Simulation summary

Within r2SCAN+rVV10, FePd2Cu (P4/mmm) is found to have a ΔEf of -0.13 eV atom⁻¹.
Within DFT (PBEsol), GaH4K (F-43m, #216) is found to have a ΔEf of -0.18 eV atom⁻¹.